DFT results

- H/Si(001)-(2×1) with rebonded SB-type steps, reaction BCl3(g) + H* → BCl2* + HCl(g) (exchange with a surface group; the two bonds swap partners) at a surface Si atom that is rebonded to a step, 4.73 nm² cell: transition-state theory on HSE06-D3(BJ)//r2SCAN+rVV10 (remark: not checked against measurements) log10 k$_{ads}$→TS (k in s⁻¹) at 800 °C 6.1, log10 k$_{ads}$→TS (k in s⁻¹) at 1000 °C 7.1
- oxygen vacancy (V_O) after addition of H and F, in the interfacial region of amorphous SiO$_{2}$ on amorphous InGaZnO$_{4}$ (model 2), 1.7 Å into the amorphous SiO2 from interface 1: HSE (remark: one site in one model) net magnetic moment (spin only) in charge state 0 0.00 μ_B
- reaction Ni(tmeda)* → Ni* + tmeda* on Ni(111), tmeda: tetramethylethylenediamine: optB88-vdW//rev-vdW-DF2 (remark: the same calculation in rev-vdW-DF2 missed its lab check; DFT didn't follow the whole path) forward activation barrier from the adsorbed reactant 1.58 eV
- wurtzite AlN, Zn$_\text{i}$ defect, neutral, 1e20 defects/cm³: PBEsol (partly with r2SCAN force constants) + T-matrix and Boltzmann transport (remark: the same calculation in r2SCAN missed its lab check) mode-averaged phonon-defect scattering rate at ν = 2 THz 3.2 ns⁻¹, mode-averaged phonon-defect scattering rate at ν = 3 THz 36 ns⁻¹, mode-averaged phonon-defect scattering rate at ν = 4 THz 150 ns⁻¹, mode-averaged phonon-defect scattering rate at ν = 6 THz 170 ns⁻¹, mode-averaged phonon-defect scattering rate at ν = 8 THz 170 ns⁻¹, mode-averaged phonon-defect scattering rate at ν = 12 THz 170 ns⁻¹
- O vacancy with added N near the amorphous Al$_{2}$O$_{3}$/amorphous In$_{3}$GaZn$_{2}$O$_{8}$ interface, 6.7 Å into the amorphous In3GaZn2O8 from interface 2: r²SCAN (remark: one site in one model; the glass itself may hold the carrier; includes a wider rearrangement of the stack; an unsure charge correction; the same calculation in HSE06 missed its lab check) ε(+4/+2) − E$_{VBM}$, a-In$_{3}$GaZn$_{2}$O$_{8}$ 0.66 eV, ε(+4/+1) − E$_{VBM}$, a-In$_{3}$GaZn$_{2}$O$_{8}$ 0.71 eV
- aqueous oxidation of the Si-Si bond of SiH(GeH3)2-SiH3 (a cluster model of SiGe) by HO2⁻, 3 further explicit waters, etchant at 1 mol/L, multistep oxidation: ωB97M-V/SMD//B3LYP-D4 (remark: this method missed its lab check) overall free-energy barrier ΔG‡ (25 °C, largest climb from the reactants or any earlier minimum) 55.6 kJ mol⁻¹, decadic logarithm of the Eyring–Polanyi rate per bond in s⁻¹ at 25 °C with etchant at 1 mol dm⁻³ 3.0, log k$_{2}$ (Eyring, per bond, k$_{2}$ in M⁻¹ s⁻¹, 25 °C, infinite dilution) 3.0
- P21/c monoclinic phase of HfO$_{2}$ with N dopants at 3.12% of anion sites and charge-neutralizing O vacancies at 1.56% of sites, clamped to the polar phase's (111) plane at 0% biaxial strain, in its own lowest orientation, Hf32O61N2 cell: r2SCAN+rVV10 (remark: the monoclinic phase is strongly distorted) mass density ρ 9.975 g cm⁻³, ω$_{eff}$ of the polar phonons 282 cm⁻¹
- gas-phase reaction SnCl3(OtBu) → SnCl3 + OtBu: r2SCAN-D4//PBE0-D3(BJ) (remark: not checked against measurements) bond dissociation enthalpy at 298 K 286.1 kJ mol⁻¹
- 4H-SiC:Sb (P63mc, 1.56% of C sites, [Sb] = 7.6×10²⁰ cm⁻³), periodic array of neutral dopants, site beside 4 Si (hexagonal), at the undoped r2SCAN lattice, site symmetry 3m, no spin-orbit coupling: HSE06 on r2SCAN geometries (remark: not checked against measurements; another form is close in energy, and other methods may prefer it) ΔE$_{C}$ on doping (host-core aligned) -0.109 eV, band-unfolding weight of the CBM state 89 %, Sb share of the CB edge 2.8 %
- Cl substituting for Se in free-standing monolayer 1T-HfSe$_{2}$: r2SCAN+rVV10 (remark: a shallow level, mostly set by the cell's size; depends on the cell's size; such values missed their lab check) trap level E$_{t}$ − E$_{v}$ (0/+) 0.76 eV, trap depth E$_{c}$ − E$_{t}$ (0/+) 0.19 eV, (+1/0) transition level referenced to vacuum -5.14 eV
- an isolated pair of neutral Ru and W atoms, lowest electronic state found, spin-unrestricted: scalar-relativistic MP2 (remark: unlike r2SCAN's) number of excess majority-spin electrons at a distance of 1.5 Å 0.00, number of excess majority-spin electrons at a distance of 1.6 Å 0.00, number of excess majority-spin electrons at a distance of 1.8 Å 0.00
- gas-phase dissociative ionization e⁻ + CH2=CHCN → CHCHCN⁺ (rearranged) + H + 2 e⁻, parent molecule: acrylonitrile: PBE0-D3(BJ)//ωB97X-D3(BJ) thermodynamic threshold energy at 0 K 13.64 eV
- one Cu adatom on unsupported graphene with a divacancy whose 4 edge carbons are replaced in alternation by N and O, where it lands: r2SCAN+rVV10 Cu Bader charge 0.76 e, m$_{Hirshfeld}$(Cu) 0.00 μ_B, net magnetic moment (spin) 0 μ_B, closest Cu–N distance 1.90 Å, closest Cu–O distance 2.08 Å
- monoclinic ZrO2 (P21/c), Si on Zr's site, charge -1, spin 1/2, about C1 symmetry, nucleus: Zr with 7 O at 2.04 to 2.28 Å, 3.46 Å from the atom with the most spin: PBEsol on HSE06 geometries ⁹¹Zr quadrupole coupling constant C$_{Q}$ -17.9 MHz, site spin magnetisation (Voronoi-cell integration) 0.015 electrons
- vacancy-compensated Fe-doped Pca2₁ ZrO$_{2}$, Fe on 18.8% of cation sites and vacancies on 4.69% of O sites, stress-free, one quasi-random Zr26Fe6O61 cell: DFT-LDA (remark: not checked against measurements) cell length a 5.180 Å, cell length b 4.981 Å, unit-cell edge c 5.018 Å
- (CH3)3CNH2 adsorbed on Ru(0001): rev-vdW-DF2 (remark: this method missed its lab check) adsorption energy (negative values indicate binding) -1.44 eV, energy of formation from CH$_{4}$(g), NH$_{3}$(g) and H$_{2}$(g) 1.16 eV
- solid Y(C8H17N2)3 (C8H17N2 has SMILES CC[N-]C(C)=NC(C)(C)C), molecular crystal, space group P21/c, 4 formula units per primitive cell, hypothetical packing copied from the Gd analogue: rev-vdW-DF2 average Y–N bond length 2.376 Å, shortest intermolecular H···H distance 2.05 Å, intermolecular d$_{min}$(C···H) 2.80 Å, intermolecular d$_{min}$(N···H) 2.83 Å
- Mo(110) (clean surface), bis(diethylamino)silane adsorbed on a full inhibitor layer of aniline (bound by aniline → C6H6N* + ½ H2; 2.6 per nm²), less one molecule per cell,, 1.54 nm² cell, gas at 10 Pa: transition-state theory on r2SCAN+rVV10 (remark: not checked against measurements; with estimated vibrations) log10 θ$_{mol}$,eq (fractional, non-reactive) at 250 °C 0.0
- the second transition state in the aqueous oxidation of the Ge-Ge bond of Ge(GeH3)3-GeH3 (a cluster model of germanium) by HO2⁻, 3 further explicit waters, etchant at 1 mol/L, multistep oxidation; at this point: Ge-O forms and O-O breaks: ωB97M-V/SMD//B3LYP-D4 Ge-Ge Wiberg bond order (bond to the leaving group) 0.21, partial charge on the central Ge from IAO population analysis -0.31 e, IAO atomic charge on the departing Ge atom 0.73 e, Wiberg bond order (WBO) of the forming germanium–oxygen bond 0.14
- the reaction Mo((CH3)3CN)2(N(CH3)2)* → Mo((CH3)3CN)(N(CH3)2)* + (CH3)3CN* on Mo/N-terminated β-Mo2N(001): r2SCAN+rVV10//rev-vdW-DF2 (remark: this method puts whole depositions too far uphill; the program warned about an electronic state) reaction energy E$_{rxn}$, non-interacting separate adsorbates 0.09 eV
- gas-phase dissociative ionization e⁻ + In(C5Me5) → In⁺ + C5Me5 + 2 e⁻: PBE0-D3(BJ)//ωB97X-D3(BJ) (remark: not checked against measurements) thermodynamic threshold energy at 0 K 8.58 eV
- Cl substituting for Si at the coincidence interface of B20 CoSi(001) with Ta-terminated WC-type TaN(0001), substituting for Si 0.7 Å from the interface plane, one solute atom per 1.54 nm², matched at 8:21 surface cells, rotated by 0°, TaN strained by -0.5% and -1.5%: r²SCAN (remark: not checked against measurements; an idealized interface, with no sites tried inside the TaN; the host has moments that may be an artifact; the interface was relaxed in a higher electronic state) impurity segregation energy with respect to a substitutional lattice site in bulk CoSi (negative if bound) -2.03 eV
- amorphous WO$_{3}$ surface (4.1 OH nm⁻²) representing the native oxide on W compared with the amorphous SiO$_{2}$ surface (4.1 OH nm⁻²), initial uptake of Mo(C6H6)2 with no inhibitor, precursor at 10 Pa: transition-state theory on HSE06-D3(BJ)//r2SCAN+rVV10 (no better than guessing on published processes) (remark: r2SCAN+rVV10 missed its lab check on sticking probabilities; first steps on ideal surfaces, not a film's selectivity; one patch of a glass that a learned potential made; the limits are for a further step that takes 1 s or no time; the slab has a lower form; this approach missed its lab check on selectivity; uptake on SiO2 may be too low; uptake on oxidised W is rough) lower limit of log10 of the uptake rate on oxidized W over that on SiO$_{2}$ at 150 °C 0.0, lower limit of log10 of the uptake rate on oxidized W over that on SiO$_{2}$ at 250 °C 0.0, lower limit of log10 of the uptake rate on oxidized W over that on SiO$_{2}$ at 350 °C 0.1, upper limit of the base-10 logarithm of the uptake rate on oxidised tungsten relative to SiO$_{2}$ at 150 °C 8.5, upper limit of the base-10 logarithm of the uptake rate on oxidised tungsten relative to SiO$_{2}$ at 250 °C 7.9, upper limit of the base-10 logarithm of the uptake rate on oxidised tungsten relative to SiO$_{2}$ at 350 °C 8.9
- WC (P-6m2), Mo migration by the vacancy mechanism, on W's site, paired with a vacancy of W: r²SCAN (remark: not checked against measurements) vacancy–solute binding energy, positive for attraction 0.06 eV